DFT results

Compound; Space group; Case; Method; Remark; Highest zone-center phonon frequency [cm⁻¹]
Hg₂ZnSeTe₂; No. 44; -2.4% uniaxial strain along [100]; PET-OMAD-S (machine-learned potential); without LO-TO splitting; 184
InAl₂P₃; No. 44; at 3 GPa; PBEsol; without LO-TO splitting; 460
ZrMoSe₃Te; No. 156; +0.5% biaxial strain in the (0001) plane; r2SCAN+rVV10; without LO-TO splitting; 324
ZrTiSnTe₆; No. 156; -; rVV10; without LO-TO splitting; 222
InGa₂Al₃As₄Sb₂; No. 8; +3% uniaxial strain along [100]; PBEsol; without LO-TO splitting; 343
half-Heusler HfCoBi; -; -; r2SCAN; without LO-TO splitting; 219
orthorhombic strontium zirconium trioxide; No. 62; +2% biaxial strain in the (001) plane, other dimensions held; PBEsol; without LO-TO splitting; 740
ordered SrGa₁.₅Al₀.₅; No. 8; -; PET-MAD-S 1.6 (machine-learned potential); without LO-TO splitting; 256